Within transition-state theory on rev-vdW-DF2//r2SCAN+rVV10, the reaction RuO4 → RuO3* + O* at a full inhibitor layer of 1-hexyne (bound by BuCCH → C6H9* + ½ H2; 5.6 per nm²), less one molecule per cell, on clean TiN(100) (surface cell area 1.78 nm², p = 10 Pa) (remark: not checked against measurements; a surface atom is drawn up, over an unknown barrier; from a constrained structure, not a true saddle; its electronic state is in doubt; the adsorbed precursor is ionized, so this holds only at about one per cell; the inhibitors move aside, over an unknown barrier; the top may be a constrained point on the way into the layer; the top of the way in, as none of the reaction's own was located; with estimated vibrations) is found to have a log10 k_fwd (k_fwd in s⁻¹, adsorbed reactant) at 250 °C of 8.1. The reaction Hf(NMe2)4 → Hf(NMe2)3* + NMe2* (Hf(NMe2)4 = tetrakis(dimethylamido)hafnium) at a full inhibitor layer of butyltrihydroxysilane (bound by Si(nBu)(OH)3 → SiC4H11O3* + ½ H2; 5.4 per nm²) on clean copper (111) surface (surface cell area 1.48 nm², p = 10 Pa) was studied in transition-state theory on optB88-vdW//r2SCAN+rVV10 (remark: not checked against measurements; a surface atom is drawn up, over an unknown barrier; from a constrained structure, not a true saddle; its electronic state is in doubt; the reference layer relaxed to a lower form; with estimated vibrations), where its log10 k_fwd (k_fwd in s⁻¹, adsorbed reactant) at 250 °C equals -24.3. The reaction O-[C3H9Si]* + MoO2Cl2 → O-MoO2Cl* + [C3H9Si]Cl at a full inhibitor layer of (dimethylamino)trimethylsilane (bound by SiMe3(NMe2) + H* → SiC3H9* + C2H7N; 2.3 per nm²) on hydroxylated rutile SnO2(110), with 4.7 terminal OH and 4.7 bridging OH per nm² (1.29 nm² cell, gas at 10 Pa) was studied in transition-state theory on HSE06-D3(BJ)//r2SCAN+rVV10 (remark: not checked against measurements; an unconfirmed saddle; sensitive to the slab's thickness; with estimated vibrations), where its log10 k_fwd (k_fwd in s⁻¹, adsorbed reactant) at 400 °C equals -4.2. Within transition-state theory on ωB97M-V//r2SCAN+rVV10, the reaction Hf(NMe2)4 → HfC8H24N4(H)* (in which the surface's O-H bond parts, with what it took from the surface in brackets; Hf(NMe2)4 = tetrakis(dimethylamido)hafnium) at a full inhibitor layer of 1,2-ethanedithiol (bound by ethanedithiol + OH* → C2H5S2* + H2O; 3.3 per nm²) on a-HfO₂ with a surface OH coverage of 6.7 per nm² (surface cell area 1.19 nm², p = 10 Pa) (remark: not checked against measurements; one patch of a glass that a learned potential made; with estimated vibrations) is found to have a log10 k_fwd (k_fwd in s⁻¹, adsorbed reactant) at 250 °C of 4.8. Within transition-state theory on optB88-vdW//r2SCAN+rVV10, the reaction HfCp(NMe2)3 → Hf(C5H5)(NMe2)2* + NMe2* (HfCp(NMe2)3 = (cyclopentadienyl)tris(dimethylamido)hafnium) at a full inhibitor layer of 1-octanethiol (bound by OctSH → C8H17S* + ½ H2; 5.7 per nm²) on clean ruthenium (0001) surface (surface cell area 1.57 nm², p = 10 Pa) (remark: not checked against measurements; a structure isn't fully relaxed; a surface atom is drawn up, over an unknown barrier; from a constrained structure, not a true saddle; the inhibitors move aside, over an unknown barrier; with estimated vibrations) is found to have a log10 k_fwd (k_fwd in s⁻¹, adsorbed reactant) at 250 °C of -65.4. Within transition-state theory on rev-vdW-DF2//r2SCAN+rVV10, the reaction O-H* + Hf(MeCp)2Me(OMe) → O-Hf(MeCp)2(OMe)* + CH4 (Hf(MeCp)2Me(OMe) = methoxo(methyl)bis(methylcyclopentadienyl)hafnium) on (2×1)-reconstructed Si(100) with each dimer capped by one OH and one H (OH groups all on the same side of the row) (surface cell area 1.18 nm², p = 10 Pa) (remark: this method missed its lab check on sticking probabilities; with estimated vibrations) is found to have a log10 k_fwd (k_fwd in s⁻¹, adsorbed reactant) at 250 °C of 5.1. Within transition-state theory on ωB97M-V//r2SCAN+rVV10, the reaction O-[C3H9Si]* + TiBr4 → O-TiBr3* + [C3H9Si]Br at a full inhibitor layer of (dimethylamino)trimethylsilane (bound by SiMe3(NMe2) + H* → SiC3H9* + C2H7N; 2.8 per nm²), less one molecule per cell, on a-SiO₂ with a surface OH coverage of 4.1 per nm² (surface cell area 1.45 nm², p = 10 Pa) (remark: not checked against measurements; one patch of a glass that a learned potential made; the slab has a lower form; with estimated vibrations) is found to have a log10 k_fwd (k_fwd in s⁻¹, adsorbed reactant) at 400 °C of 0.2. The reaction [C4H9S]* + SiH3(NSi2H6) → NSi2H6* + [C4H9S]SiH3 at a full inhibitor layer of butanethiol (bound by BuSH → C4H9S* + ½ H2; 6.1 per nm²), less one molecule per cell, on bare W(110) (1.48 nm² cell, gas at 10 Pa) was studied in transition-state theory on rev-vdW-DF2//r2SCAN+rVV10 (remark: not checked against measurements; from a constrained structure, not a true saddle; its electronic state is in doubt; the reference layer relaxed to a lower form; the top may be a constrained point on the way into the layer; with estimated vibrations), where its log10 k_fwd (k_fwd in s⁻¹, adsorbed reactant) at 250 °C equals -0.8. Within transition-state theory on rev-vdW-DF2//r2SCAN+rVV10, the reaction Ru(C6H6)(chd) → Ru(C6H6)* + chd (Ru(C6H6)(chd) = (benzene)(1,3-cyclohexadiene)ruthenium) on (0001) surface of β-Si₃N₄ with 6.0 OH and 6.0 NH groups per square nanometre (surface cell area 1.50 nm², p = 10 Pa) (remark: this method missed its lab check on sticking probabilities; a higher saddle may lie on the way; a lower path may exist; a structure isn't fully relaxed; the saddle covers only part of the step; the saddle may be that of another motion; the slab has a lower form; with estimated vibrations) is found to have a log10 k_fwd (k_fwd in s⁻¹, adsorbed reactant) at 250 °C of -22.2. Within transition-state theory on r2SCAN+rVV10, the reaction MoF6 → MoF5* + F* at a full inhibitor layer of ethanol (bound by EtOH + OH* → C2H5O* + H2O; 5.4 per nm²) on a-Al₂O₃ with a surface OH coverage of 7.2 per nm² (surface cell area 1.11 nm², p = 10 Pa) (remark: not checked against measurements; one patch of a glass that a learned potential made; the slab has a lower form; with estimated vibrations) is found to have a log10 k_fwd (k_fwd in s⁻¹, adsorbed reactant) at 400 °C of 6.2. The reaction MoO2Cl2 → MoOCl2* + O* on Co(0001) with 1 ML of H in fcc hollow sites (surface cell area 0.84 nm², p = 10 Pa) was studied in transition-state theory on optB88-vdW//r2SCAN+rVV10 (remark: r2SCAN+rVV10 missed its lab check on sticking probabilities; another reaction may be faster; from a constrained structure, not a true saddle; with estimated vibrations), where its log10 k_fwd (k_fwd in s⁻¹, adsorbed reactant) at 250 °C equals -13.3. Within transition-state theory on optB88-vdW//r2SCAN+rVV10, the reaction HfCl4 → HfCl3* + Cl* on Ge(100)-(2×1), with one H on each dimer atom (1.28 nm² cell, gas at 10 Pa) (remark: r2SCAN+rVV10 missed its lab check on sticking probabilities; with estimated vibrations) is found to have a log10 k_fwd (k_fwd in s⁻¹, adsorbed reactant) at 250 °C of -2.7. The reaction HfCp(NMe2)3 → Hf(C5H5)(NMe2)2* + NMe2* (HfCp(NMe2)3 = (cyclopentadienyl)tris(dimethylamido)hafnium) on hydroxylated wz-ZnO(0001) slab with a bridging OH surface density of 5.6 nm⁻² (surface cell area 1.08 nm², p = 10 Pa) was studied in transition-state theory on optB88-vdW//r2SCAN+rVV10 (remark: r2SCAN+rVV10 missed its lab check on sticking probabilities; a lower, reacted state exists; includes a rearrangement of the surface; the adsorbed molecule has a nearly broken bond; the polar slab has an unscreened field; the saddle may be that of another motion; with estimated vibrations), where its log10 k_fwd (k_fwd in s⁻¹, adsorbed reactant) at 250 °C equals 6.2. The reaction Hf(OtBu)4 → Hf(OtBu)3* + OtBu* (Hf(OtBu)4 = tetrakis(tert-butoxo)hafnium) on clean NiAl(110) (surface cell area 0.92 nm², p = 10 Pa) was studied in transition-state theory on rev-vdW-DF2//r2SCAN+rVV10 (remark: this method missed its lab check on sticking probabilities; crowded by its periodic images; the saddle may be that of another motion; with estimated vibrations), where its log10 k_fwd (k_fwd in s⁻¹, adsorbed reactant) at 250 °C equals 1.2. The reaction O-H* + CoCp2 → O-Co(C5H5)* + CpH (CoCp2 = bis(cyclopentadienyl)cobalt) on disordered RuO2 layer on Ru(0001), with 3.8 OH per nm² (a model of ruthenium's native oxide) (1.57 nm² cell, gas at 10 Pa) was studied in transition-state theory on optB88-vdW//r2SCAN+rVV10 (remark: r2SCAN+rVV10 missed its lab check on sticking probabilities; crowded by its periodic images; its electronic state is in doubt; one patch of a glass that a learned potential made; the adsorbed molecule is an ion), where its log10 k_fwd (k_fwd in s⁻¹, adsorbed reactant) at 250 °C equals -4.8. The reaction MoO2Cl2 → MoO2Cl* + Cl* at a full inhibitor layer of octylphosphonic acid (bound by OctPO3H2 → PC8H18O3* + ½ H2; 5.9 per nm²) on bare Mo(110) (1.54 nm² cell, gas at 10 Pa) was studied in transition-state theory on rev-vdW-DF2//r2SCAN+rVV10 (remark: not checked against measurements; from a constrained structure, not a true saddle; its electronic state is in doubt; the inhibitors move aside, over an unknown barrier; the top may be a constrained point on the way into the layer; with estimated vibrations), where its log10 k_fwd (k_fwd in s⁻¹, adsorbed reactant) at 400 °C equals -39.5.